Crystal	Case	Method	Remark	Transition level below conduction band (+1/-1) [eV]	Transition level below conduction band (+1/-1, after any downhill hop at each charge) [eV]
V_OH defect (one H inside an O vacancy) in amorphous InGaZnO4	mean over 3 sites with 1 In + 2 Ga + 1 Zn around the site	HSE06	a learned potential made the glass; not checked against measurements; the RPA puts such levels lower in energy; leaves out sites that trap nothing; some of its traps are shallow in r2SCAN, and may ionise in a larger cell	-0.96	-1.00